First-principles data

When Rh_Ti in a-Ti47N33O20 (mean over sites) is calculated with DFT-r2SCAN (remark: not checked against measurements; a learned potential made the glass; some hops don't start from their lowest state; sites were chosen for an easy hop of the host's atom), the dopant–vacancy pair binding energy, adjacent Ti vacancy, positive if attractive is -0.26 eV and the excess activation energy of vacancy-mediated hopping over Ti's own (hop barrier difference less vacancy binding) is -0.21 eV.
When Pt_Ti in a-TiSi (mean over sites) is calculated with RPBE on r2SCAN geometries (remark: not checked against measurements; a learned potential made the glass; some hops differ from the host atom's; sites were chosen for an easy hop of the host's atom), the dopant–vacancy pair binding energy, adjacent Ti vacancy, positive if attractive is 0.07 eV and the excess activation energy of vacancy-mediated hopping over Ti's own (hop barrier difference less vacancy binding) is -0.34 eV.
We ran PBEsol on r2SCAN geometries on Re on Ti's site in amorphous Ti35Al15N50 (mean over sites) (remark: not checked against measurements; a learned potential made the glass; some hops differ from the host atom's; some hops don't start from their lowest state; sites were chosen for an easy hop of the host's atom) and found that its dopant–vacancy pair binding energy, adjacent Ti vacancy, positive if attractive is -0.09 eV and its excess activation energy of vacancy-mediated hopping over Ti's own (hop barrier difference less vacancy binding) is 0.37 eV.
We ran RPBE on r2SCAN geometries on Be on Ti's site in amorphous TiN (mean over sites) (remark: not checked against measurements; a learned potential made the glass; only 2 sites gave a value; sites were chosen for an easy hop of the host's atom) and found that its dopant–vacancy pair binding energy, adjacent Ti vacancy, positive if attractive is -0.15 eV.
When Pt_Ti in a-Ti35Al15N50 (mean over sites) is calculated with PBEsol on r2SCAN geometries (remark: not checked against measurements; a learned potential made the glass; some hops differ from the host atom's; only 1 site gave a value; sites were chosen for an easy hop of the host's atom), the dopant–vacancy pair binding energy, adjacent Ti vacancy, positive if attractive is -0.32 eV and the excess activation energy of vacancy-mediated hopping over Ti's own (hop barrier difference less vacancy binding) is 0.46 eV.
We ran PBEsol on r2SCAN geometries on Zn on Ti's site in amorphous Ti47N33O20 (mean over sites) (remark: not checked against measurements; a learned potential made the glass; only 1 site gave a value; sites were chosen for an easy hop of the host's atom) and found that its dopant–vacancy pair binding energy, adjacent Ti vacancy, positive if attractive is -0.14 eV.